Calculated properties

formula	symmetry	system	theory	remark	result	measured
V₂TiK₂O₈	P3̄m1, No. 164	-	r²SCAN+rVV10	-	theoretical density 2.65 g/cm3; energy relative to competing phases 61 meV/atom; cohesive energy 5.73 eV atom⁻¹	-
SnBeMn₂Zr₂	Cmcm, No. 63	-	r2SCAN	-	volume 17.3 Å3/atom	-
VLiK₂F₆	Fm3̄m, No. 225	-	r²SCAN+U	the magnetic order is undecided	max. atomic moment 1.54 μB; saturation magnetic polarisation Js 0.18 T; E(lowest non-FM order) − E(FM) 0.0 meV per magnetic atom	-
FeVF8	C2/m	-	r²SCAN+U	-	E_form -2.72 eV atom⁻¹	-
ordered Ba₀.₂Sr₀.₈O	I4/mmm, No. 139	-	r2SCAN	-	magnetic moment 0.00 Bohr magnetons per atom	-
Mn₃CaGeO₈	Cm, No. 8	-	r²SCAN+U	-	max. atomic moment 4.18 μB; saturation magnetic polarisation Js 0.00 T; E(lowest non-FM order) − E(FM) -5 meV per magnetic atom	-
ScW2CoB4	Immm	-	PBE	-	volume 10.9 Å3/atom	-
ordered Rb₀.₅K₀.₅TcCl₃	Fm3̄m, No. 225	-	r2SCAN	-	theoretical density 3.16 g/cm3; energy relative to competing phases 257 meV/atom; cohesive energy 3.44 eV atom⁻¹	-
NdC4SeF	P1	-	r²SCAN+rVV10	4f moments left out	magnetic moment 0.00 Bohr magnetons per atom	-
BeNaN	Cmce, No. 64	-	r²SCAN+rVV10	-	calculated min. direct gap 1.81 eV	-
NbI₃	C2/m, No. 12	-	r²SCAN+D4	the magnetic order is undecided	max. atomic moment 0.69 μB; saturation magnetic polarisation Js 0.08 T; abs(P(EF)) 100 %; E(lowest non-FM order) − E(FM) 1.4 meV per magnetic atom	-
TaZrN₂	P6₃/mmc, No. 194	-	r2SCAN	-	E_form -1.51 eV atom⁻¹	-
double perovskite MoNiBa₂O₆	-	-	r²SCAN+rVV10	-	theoretical density 6.77 g/cm3; energy relative to competing phases -49 meV/atom; cohesive energy 5.83 eV atom⁻¹	-
KAsTeO6	Imma	no spin	r²SCAN+rVV10	-	volume 12.8 Å3/atom	-
TiW3MoC5	R3m	-	r2SCAN	-	G 245 GPa; Young's modulus 600 GPa	-
ZnCsBrCl₃	P1, No. 1	-	r2SCAN	-	magnetic moment 0.00 Bohr magnetons per atom	-
Ru₂NiSr₃O₉	C2/c, No. 15	-	r2SCAN	-	volume 12.5 Å3/atom	-
ReAu₂Br₆	C2/m, No. 12	-	r²SCAN+rVV10	-	calculated electronic band gap 1.35 eV	-
Ni₂Nb₄N	Fd3̄m, No. 227	-	r2SCAN	-	E_form -0.65 eV atom⁻¹	-
petalite (AlLiSi₄O₁₀)	-	-	r2SCAN	-	theoretical density 2.38 g/cm3; energy relative to competing phases 4 meV/atom; cohesive energy 6.29 eV atom⁻¹	density = 2.4 g/cm³ (petalite, from specific gravity)
TiBa₂O₄	Fddd, No. 70	-	r2SCAN	-	magnetic moment 0.00 Bohr magnetons per atom	-
MnCu₃O₅	C2/m, No. 12	-	r2SCAN	-	magnetic moment 0.44 Bohr magnetons per atom	-
VMgS₂	R3̄m, No. 166	-	HSE06	-	calculated electronic band gap 3.05 eV	-
NbSn₂CrO₆	R3, No. 146	-	r²SCAN+rVV10	-	E_form -2.20 eV atom⁻¹	-